{"formula": "chalcopyrite MgSnAs2", "sg": "I-42d", "xc": "HSE06", "least vertical distance from the electrons' band to the next, near its edge, in HSE06, up to 5 eV [eV]": 0.68}
{"formula": "NbSeSCl2", "sg": "C2/m", "case": "carriers: electrons", "xc": "HSE06", "least vertical distance from the electrons' band to the next, near its edge, in HSE06, up to 5 eV [eV]": 0.59}
{"formula": "KZn4P3", "sg": "R-3m", "xc": "HSE06", "least vertical distance from the electrons' band to the next, near its edge, in HSE06, up to 5 eV [eV]": 0.73}
{"formula": "K2CuVS4", "sg": "Fddd", "xc": "HSE06", "least vertical distance from the electrons' band to the next, near its edge, in HSE06, up to 5 eV [eV]": 0.00, "mean mass of the heavier carrier in HSE06 [mₑ]": 3.14}
{"formula": "chalcopyrite zinc germanium phosphide", "case": "carriers: electrons", "xc": "HSE06", "least vertical distance from the electrons' band to the next, near its edge, in HSE06, up to 5 eV [eV]": 0.00}
{"formula": "GaGeSe", "sg": "R-3m", "xc": "HSE06", "least vertical distance from the electrons' band to the next, near its edge, in HSE06, up to 5 eV [eV]": 1.02}
{"formula": "SrLaMgTaO6", "sg": "P21", "case": "carriers: electrons", "xc": "HSE06", "least vertical distance from the electrons' band to the next, near its edge, in HSE06, up to 5 eV [eV]": 0.07}
{"formula": "lithium scandium tungstate", "sg": "C2/c", "case": "carriers: electrons", "xc": "HSE06", "least vertical distance from the electrons' band to the next, near its edge, in HSE06, up to 5 eV [eV]": 0.13}
{"formula": "BeGeAs2", "sg": "I-42d", "xc": "HSE06", "least vertical distance from the electrons' band to the next, near its edge, in HSE06, up to 5 eV [eV]": 0.00}
{"formula": "Ga2Sn2S5", "sg": "Pna21", "xc": "HSE06", "least vertical distance from the electrons' band to the next, near its edge, in HSE06, up to 5 eV [eV]": 0.02}
{"formula": "Sr3GeO", "sg": "Pnma", "xc": "HSE06", "least vertical distance from the electrons' band to the next, near its edge, in HSE06, up to 5 eV [eV]": 0.01, "greater of the two carriers' density-of-states masses in HSE06 [mₑ]": 0.377}
{"formula": "SnP2S6", "sg": "R3", "case": "carriers: electrons", "xc": "HSE06", "least vertical distance from the electrons' band to the next, near its edge, in HSE06, up to 5 eV [eV]": 1.49}
{"formula": "strontium zinc oxide", "sg": "Pnma", "xc": "HSE06", "least vertical distance from the electrons' band to the next, near its edge, in HSE06, up to 5 eV [eV]": 1.37}
{"formula": "In3SbTe3", "sg": "Cm", "case": "carriers: electrons", "xc": "HSE06", "least vertical distance from the electrons' band to the next, near its edge, in HSE06, up to 5 eV [eV]": 0.46}
{"formula": "La3AgGeS7", "sg": "P63", "xc": "HSE06", "least vertical distance from the electrons' band to the next, near its edge, in HSE06, up to 5 eV [eV]": 0.37}
{"formula": "orthorhombic lanthanum indate", "sg": "Pnma", "xc": "HSE06", "least vertical distance from the electrons' band to the next, near its edge, in HSE06, up to 5 eV [eV]": 2.13}
{"formula": "KZnAs", "sg": "P-6m2", "xc": "HSE06", "least vertical distance from the electrons' band to the next, near its edge, in HSE06, up to 5 eV [eV]": 1.75}
{"formula": "CuInSnS4", "sg": "Imma", "xc": "HSE06", "least vertical distance from the electrons' band to the next, near its edge, in HSE06, up to 5 eV [eV]": 0.00}
{"formula": "stannite-type Cu2CdSiTe4", "xc": "HSE06", "least vertical distance from the electrons' band to the next, near its edge, in HSE06, up to 5 eV [eV]": 0.77}
{"formula": "K2Zn3S4", "sg": "Ibam", "xc": "HSE06", "least vertical distance from the electrons' band to the next, near its edge, in HSE06, up to 5 eV [eV]": 0.85}
{"formula": "CZTS", "sg": "I-4", "xc": "HSE06", "least vertical distance from the electrons' band to the next, near its edge, in HSE06, up to 5 eV [eV]": 1.56}
{"formula": "cadmium tin phosphide chalcopyrite", "xc": "HSE06", "least vertical distance from the electrons' band to the next, near its edge, in HSE06, up to 5 eV [eV]": 0.92}
{"formula": "Ga2SiS", "sg": "I-42d", "xc": "HSE06", "least vertical distance from the electrons' band to the next, near its edge, in HSE06, up to 5 eV [eV]": 0.00}
{"formula": "rhombohedral perovskite lanthanum gallate", "case": "carriers: electrons", "xc": "HSE06", "least vertical distance from the electrons' band to the next, near its edge, in HSE06, up to 5 eV [eV]": 0.57}
{"formula": "AgCd2AlS4", "sg": "I-42m", "xc": "HSE06", "least vertical distance from the electrons' band to the next, near its edge, in HSE06, up to 5 eV [eV]": 1.67}
{"formula": "half-Heusler TiPtGe", "xc": "HSE06", "least vertical distance from the electrons' band to the next, near its edge, in HSE06, up to 5 eV [eV]": 0.02}
{"formula": "Zn2GeSiP4", "sg": "I-4", "case": "carriers: electrons", "xc": "HSE06", "least vertical distance from the electrons' band to the next, near its edge, in HSE06, up to 5 eV [eV]": 0.27}
{"formula": "TlSe-type thallium indium disulfide", "xc": "HSE06", "least vertical distance from the electrons' band to the next, near its edge, in HSE06, up to 5 eV [eV]": 1.76}
{"formula": "CdSb2F8", "sg": "C2/c", "case": "carriers: electrons", "xc": "HSE06", "least vertical distance from the electrons' band to the next, near its edge, in HSE06, up to 5 eV [eV]": 0.18}
{"formula": "beta-germanium disulfide", "case": "carriers: electrons", "xc": "HSE06", "least vertical distance from the electrons' band to the next, near its edge, in HSE06, up to 5 eV [eV]": 0.02}
{"formula": "MgIn2S4", "sg": "Fd-3m", "xc": "HSE06", "least vertical distance from the electrons' band to the next, near its edge, in HSE06, up to 5 eV [eV]": 0.01}
{"formula": "Cu2ZnSiSe2S2", "sg": "C2", "xc": "HSE06", "least vertical distance from the electrons' band to the next, near its edge, in HSE06, up to 5 eV [eV]": 0.59}